Crystal & Space group & Case & expt. & Method & Remark & Result \\
\hline
monoclinic SnPb₃GeSi & Cm & - & - & SevenNet-l3i5 (machine-learned potential) & - & G_VRH 6.54 GPa; isotropic Young's modulus in the Voigt–Reuss–Hill (VRH) scheme 18.49 GPa; highest zone-center phonon frequency of the computed cell 332.2 1/cm; ΔH_mix relative to SnGe₄Si (Cm) and SnPb₄Si (Cm) 32.42 meV atom⁻¹; isotropic Poisson ratio (VRH) 0.414; speed of sound (longitudinal, polycrystalline) 2.587 km/s \\
orthorhombic MgSnO₂ & Ama2 & (010)-oriented surface, thickness t = 9.3 Å & - & DFT-HSE06 & - & calculated lowest direct bandgap 2.612 eV \\
Al3BN2P2 & P3m1 & neutral H interstitial, 32-atom cell, from the pure elements & - & MACE-MPA-0 (machine-learned potential) & - & defect formation enthalpy ΔHf 0.6 eV \\
orthorhombic Ti₃W₄ & Fmm2 & (100)-oriented surface, thickness t = 7.9 Å & - & HISS & - & calculated band gap Eg 0.0 eV \\
In2S3 & R-3c & As substituting for S, 1 in 18 & undoped In2S3 (β, I41/amd): band gap = 2.0 eV (direct) & DFT-HSE06 & - & calculated maximum gap around the Fermi energy 0.600 eV; calculated highest occupied to lowest unoccupied eigenvalue gap 0.600 eV; cell spin magnetic moment 1 μ_B; largest single-site spin moment (m_max) 0.330 μ_B \\
trigonal InAl₅P₃Sb₃ & P3m1 & substitutional zinc impurity at the indium site, 1 out of 4 & - & TPSSh & doubtful & cell spin magnetic moment 0.000 μ_B; largest single-site spin moment (m_max) 0.000 μ_B \\
HfAs & R3m & - & - & optB86b-vdW & - & DOS within ~0.4 eV of EF 0.295 states/eV per atom \\
tetragonal RhPdIn₂ & P4/mmm & neutral palladium-on-indium antisite defect, pure-element reservoirs, 32-atom supercell & - & r2SCAN+SOC & doubtful: it includes the strain energy of another functional's geometry & defect formation enthalpy ΔHf 0.3 eV \\